When CoPtOSe (space group R3m, #160) (uniaxial strain ε = -1.5% along [11-20]) is calculated with PBE, the lattice constant a is 3.144 Å, the lattice constant c is 20.04 Å, the density is 10.25 g/cm³, the mean distance to the nearest neighbour is 2.073 Å, the shortest distance from Co to its first shell of neighbours is 2.052 Å and the longest distance from Co to its first shell of neighbours is 2.246 Å.

When SnZnAg6 (space group Pmm2, #25) (+2.4% biaxial strain parallel to (100)) is calculated with PBEsol, the calculated band gap is 0.0 eV.

We ran PBE on AlGaN2 (space group Pmn21, #31) and found that its calculated band gap is 2.7 eV.

When SnGeSi10 (space group Cm, #8) (-2% biaxial strain parallel to (100)) is calculated with r2SCAN, the hole mass (harmonic mean over directions) is 0.210 m_e, the energy relative to the unstrained cell is 11.75 meV/atom and the mean in-plane stress, positive in tension is -4.519 GPa.

When AlLaPAs (space group Pmm2, #25) is calculated with PET-MAD-S 1.6 (machine-learned potential), the volume is 29 Å³/atom.

We ran PBEsol on ZrAl2BaO6 (space group P4/mmm, #123) and found that its electron effective mass is 0.59 m_e.

We ran PBE on ZnCdTe2 (space group P3m1, #156) and found that its calculated smallest direct gap is 0.625 eV.

When Cu2Nb (space group P6422, #181) is calculated with PBEsol, the density of states within about 0.2 eV of the Fermi level is 0.680 states/eV per atom.

When ZrHf2SSe5 (space group P3m1, #156) is calculated with MACE-MPA-0+D3(BJ) (machine-learned potential), the volume is 24 Å³/atom.

We ran LDA on CuGaO2 (space group R3m) (remark: doubtful: it includes the strain energy of another functional's geometry) and found that its formation energy is -1.3 eV/atom.

When a nanosheet of BiSb3Te6 (biaxially strained in plane by +1.5%) is calculated with PBEsol, the ionization potential is 5.1 eV.

We ran optB88-vdW on ZrN (space group P63/mmc, #194) (+1.6% biaxial strain parallel to (0001)) and found that its lowest optical phonon at the zone centre (negative if imaginary) is 161.3 cm⁻¹.